DFT results

| Formula | System | Method | Remark | Result |
|---|---|---|---|---|
| α-cristobalite SiO2(101) with 2.4 OSiMe3 and 2.4 OH per nm² | C atom (in a molecule with no bond to the surface; bonded to H and 2 O) of intact adsorbed HCOOH, coverage 0.61 per nm² | r2SCAN+rVV10 | one of several forms of this termination; at best metastable, as a reacted form is lower | C-H bond distance 1.10 Å; shortest C-O bond distance 1.21 Å; longest C–O bond length 1.31 Å; vertical offset Δz from the highest non-H atom of the pre-adsorption surface -0.9 Å |
| Ru(0001) (clean surface) | C atom (in C14H17Ru; bonded to 3 H and C) of the adsorbed product of the step Ru(EtCp)2 → C14H17Ru* + H* (Ru(EtCp)2 dissociates at a C-H bond of an ethyl's CH3), θ = 0.99 nm⁻² | r2SCAN+rVV10 | the product may have lower forms | C-H bond distance 1.09 Å; C-C bond distance 1.52 Å; vertical offset Δz from the highest non-H atom of the pre-adsorption surface 5.3 Å |
| bare m-HfO2(-111) surface | C atom (bonded to 3 H and C) of intact adsorbed EtSH, θ = 0.76 nm⁻² | r2SCAN+rVV10 | at best metastable, as a reacted form is lower | C-H bond distance 1.09 Å; C-C bond distance 1.52 Å; vertical offset Δz from the highest non-H atom of the pre-adsorption surface 2.4 Å |